Computed values

At the r2SCAN level, Ni at a (10$\bar{1}$3)[1$\bar{2}$10] STGB in hcp Ru (Ru-site substitution, solute areal density 1.5 nm⁻²) shows a shortest Ni–Ru interatomic distance of 2.49 Å, a Bader-analysis charge state of the nickel solute (negative = electrons gained) of 0.00 e and a change in grain boundary normal expansion with respect to the clean boundary of -0.02 Å.